First-principles data

With r²SCAN+D3(BJ), we obtain for GaAlNBi [Pmn21] a lattice constant a of 3.191 Å, a length of lattice vector b of 9.425 Å, a c of 5.252 Å, a volumetric mass density of 6.723 g cm⁻³, a mean nearest-neighbour distance of 2.126 Å and a shortest N–neighbor distance in the first coordination shell of 1.873 Å.